Q: What does BLYP give for rhombohedral praseodymium aluminate?
A: The electronic permittivity is 4.48.

Q: What does HISS give for Bi2Mo3O12 [P21/c] (on the r2SCAN structure)?
A: The calculated least direct gap is 4.21 eV.
In the lab, Bi2Mo3O12 (P21/c) shows a band gap of 2.88 eV.

Q: What does optB88-vdW give for KEuPSe4 [P21/m]?
A: The formation energy is -1.02 eV per atom.

Task: estimate the DFT-PBE result for Cu<sub>2</sub>S<sub>4</sub>SnTl<sub>2</sub> [Ibam].
Answer: formation energy -0.32 eV per atom